Simulation summary

Compound & Space group & Functional & Mean Bader charge (Y) [e] & Mean Bader charge (Rh) [e] & Mean Bader charge (In) [e] \\
\hline
rhombohedral Y$_3$Rh$_8$In & R3m, No. 160 & r2SCAN meta-GGA & 1.68 & -0.69 & 0.46 \\